Calculations on antipolar orthorhombic Pbca ZrO2 with an antimony cation fraction of 18.8% and a compensating oxygen-vacancy concentration of 4.69% of O sites (σ = 0, single SQS configuration, Zr26Sb6O61) with r²SCAN+rVV10 (remark: not checked against measurements; a more distorted form of the stress-free antipolar phase is lower) yield a total energy difference with respect to the polar Pca2_1 polymorph of 23.5 meV per formula unit.

Calculations on the gas-phase dissociative ionization e⁻ + TiCl2(OH) → TiCl(OH)⁺ + Cl + 2 e⁻ with r²SCAN-D4//ωB97X-D3(BJ) (remark: not checked against measurements) yield an E_th (thermochemical, 0 K) of 12.20 eV.

With GGA-PBEsol, we obtain for the S_Si substitutional defect at the coincidence interface formed by the Si-terminated (111) surfaces of CoSi2 and zinc-blende SiC (1 solute per 1.10 nm², 9:13 surface unit cell match, twist angle 13.9°, SiC strain 1.5% and 1.5%) (remark: not checked against measurements; an idealized interface, with no sites tried inside the SiC) an E_seg at the most stable segregation site, relative to a substitutional site in bulk CoSi2 (negative if bound) of -1.16 eV.

With harmonic transition-state theory on r²SCAN+rVV10//rev-vdW-DF2, we obtain for the reaction cyclo[C(CH3)N(CH3)SiHN(CH3)]* → SiHN(C(CH3)(NCH3))(CH3)* on Ir(111) (remark: the same calculation in rev-vdW-DF2 missed its lab check on barriers) a log10 of the forward rate coefficient in s⁻¹ at 200 °C of 4.2, a log10 of the forward rate coefficient in s⁻¹ at 300 °C of 5.8, a log10 of the forward rate coefficient in s⁻¹ at 400 °C of 6.9 and a log10(k_−1/s⁻¹), reverse step, T = 300 °C of 5.4.

Calculations on Ru diffusion via vacancies in cubic TaC [Fm-3m] (substitutional on the Ta site, paired with V_Ta) with optB86b-vdW on r²SCAN geometries (remark: not checked against measurements; activation energies built on it missed their lab check) yield a migration energy for three-dimensional diffusion of 4.81 eV and a highest saddle-point energy for solute jumps, relative to the most stable solute–vacancy pair of 3.20 eV.

With HSE, we obtain for lanthanum and fluorine co-doped monoclinic ZrO2 (P21/c) with cation-site and anion-site dopant fractions of 12.5% and 6.25% respectively (σ = 0, single SQS configuration, Zr28La4O60F4) a one third of the trace of the static dielectric tensor at fixed strain of 20.5, a lowest principal static κ at fixed strain of 18.5, a median principal value of the static relative permittivity tensor, constant strain of 20.2 and a largest eigenvalue of the static dielectric tensor at fixed strain of 22.7.

With HSE, we obtain for interstitial Li in ZrSiO4 [I41/amd] (remark: a lower state may be missing; the host's gap may be too narrow; this method missed its lab check) a (1+/0) donor level above the valence band of 5.77 eV and a (1+/0) donor level below the conduction band of 0.67 eV.

Calculations on the W_Cu-O_i pair in cubic Cu [Fm-3m] (108-atom host supercell) with r²SCAN (remark: not checked against measurements; only an order of magnitude, with no vibrational entropy) yield a log₁₀ K_pair at 100 °C (dilute-limit equilibrium ratio of pair concentration to the product of isolated-solute concentrations, all per host atom) of 9.7 and a log₁₀ K_pair at 400 °C (dilute-limit equilibrium ratio of pair concentration to the product of isolated-solute concentrations, all per host atom) of 5.7.